- Si3N4 [P63/m], β-Si3N4-type structure, in shear on (11-20) along [0001], other stresses relaxed: RPBE (remark: not checked against measurements) γ_eng at τ_peak 27.1 %
- SiC [P63mc], 4H polytype, in shear on (10-10) along [0001], other stresses relaxed: r²SCAN (remark: not checked against measurements; the crystal gives way abruptly) γ_eng at τ_peak 29.8 %
- purple gold [Fm-3m], fluorite-type structure, in shear on (001) along [100], other stresses relaxed: GGA-PBEsol (remark: not checked against measurements; the structure may change to another form before the highest stress) γ_eng at τ_peak 17.5 %
- Ga2O3 [C2/m], β-gallia-type structure, axes b < c < a, β = 104°, in shear on (100) along [001], other stresses relaxed: GGA-PBEsol (remark: not checked against measurements; the crystal gives way abruptly) γ_eng at τ_peak 22.8 %
- zinc(II) oxide [P6_3mc], wurtzite structure, in shear on (10-11) along [-12-10], other stresses relaxed: RPBE (remark: not checked against measurements) γ_eng at τ_peak 28 %
- aluminium nitride [P6_3mc], wurtzite structure, in shear on (10-11) along [-12-10], other stresses relaxed: RPBE (remark: not checked against measurements) γ_eng at τ_peak 24.5 %
- cerium(IV) oxide [Fm-3m], fluorite-type structure, in shear on (111) along [11-2], other stresses relaxed: RPBE (remark: not checked against measurements; in r2SCAN an instability sets in before the peak) γ_eng at τ_peak 21 %
- niobium metal [Im-3m], in shear on (001) along [100], other stresses relaxed: r²SCAN (remark: not checked against measurements; the structure may change to another form before the highest stress; the crystal gives way abruptly) γ_eng at τ_peak 29.8 %
- tantalum mononitride [Fm-3m], in shear on (001) along [110], other stresses relaxed: r²SCAN (remark: not checked against measurements; in r2SCAN the structure is unstable, or nearly so, even before it's strained; another distortion may set in much earlier; earlier instabilities weren't tested) γ_eng at τ_peak 42 %
- barium titanium oxide [P4mm], tetragonal perovskite structure, in shear on (010) along [001], other stresses relaxed: r²SCAN (remark: not checked against measurements; in r2SCAN the structure is unstable, or nearly so, even before it's strained; earlier instabilities weren't tested) γ_eng at τ_peak 14.8 %
- metallic rhodium [Fm-3m], in shear on (111) along [-1-12], other stresses relaxed: RPBE (remark: not checked against measurements) γ_eng at τ_peak 21 %
- InP [F-43m], in shear on (110) along [1-10], other stresses relaxed: GGA-PBEsol (remark: not checked against measurements; another distortion may set in much earlier) γ_eng at τ_peak 35 %
- C [Fd-3m], in shear on (111) along [1-10], other stresses relaxed: r²SCAN (remark: not checked against measurements) γ_eng at τ_peak 29 %
- gallium(III) nitride [P6_3mc], wurtzite structure, in shear on (11-20) along [0001], other stresses relaxed: GGA-PBEsol (remark: not checked against measurements; in r2SCAN an instability sets in before the peak) γ_eng at τ_peak 35 %
- palladium [Fm-3m], in shear on (111) along [1-10], other stresses relaxed: r²SCAN (remark: not checked against measurements; a lower, probably false magnetic state was set aside) γ_eng at τ_peak 17.5 %
- AlAs [F-43m], in shear on (111) along [11-2], other stresses relaxed: GGA-PBEsol (remark: not checked against measurements; another distortion may set in much earlier) γ_eng at τ_peak 31.5 %
- RuAl [Pm-3m], in shear on (112) along [11-1], other stresses relaxed: GGA-PBEsol (remark: not checked against measurements; in r2SCAN an instability sets in before the peak) γ_eng at τ_peak 28 %
- germanium [Fd-3m], in shear on (111) along [-1-12], other stresses relaxed: r²SCAN (remark: not checked against measurements; in r2SCAN an instability sets in before the peak) γ_eng at τ_peak 24.5 %
- zirconium mononitride [Fm-3m], in shear on (001) along [110], other stresses relaxed: r²SCAN (remark: not checked against measurements) γ_eng at τ_peak 28 %
- magnesia [Fm-3m], in shear on (111) along [1-10], other stresses relaxed: RPBE (remark: not checked against measurements; in r2SCAN an instability sets in before the peak) γ_eng at τ_peak 24.5 %
- silicon dioxide [P3_121], α-quartz structure, in shear on (01-11) along [-12-1-3], other stresses relaxed: r²SCAN (remark: not checked against measurements; another distortion may set in much earlier; the indices depend on the axes' setting, which may be turned 180° about c from the usual one) γ_eng at τ_peak 43.8 %